r2SCAN on r2SCAN+rVV10 geometries gives a surface Ge atom (bonded to 3 Ge, and to Al of the adsorbate; 0.3 Å below the adsorbate-free surface's top heavy atom) beside reacted AlMe3 (split into C2H6Al (on Ge) and CH3 (on Ge)) on bare Ge(100), with buckled dimers (p(2×2)) (coverage 0.78 per nm²) (remark: other products may be lower) a ground-state partial charge on Ge from Bader analysis of -0.55 e and a Bader charge on core-ionised Ge, counting the hole's positive charge of -0.76 e.